{"formula": "Cu2InBSe4", "sg": "C2", "xc": "optPBE-vdW", "calculated energy band gap [eV]": 0.62}
{"formula": "Fe2 Mg1 O3", "sg": "Immm", "case": "lattice parameters set to MgCu₂O₃ values", "xc": "r²SCAN", "mean nearest-neighbor separation [Å]": 2.015, "average nearest-neighbor distance at the 4-coordinate Fe site [Å]": 2.135}
{"formula": "Be1 Hg1 Mg1 S3", "sg": "P3m1", "xc": "GGA-PBEsol", "volume per atom [Å3/atom]": 20.6}
{"formula": "Au1 Cu4 Rh1", "sg": "Pmmm", "xc": "vdW-DF3-opt1", "mean density of states in a window of roughly ±0.2 eV centred on E_F [states/eV per atom]": 0.717}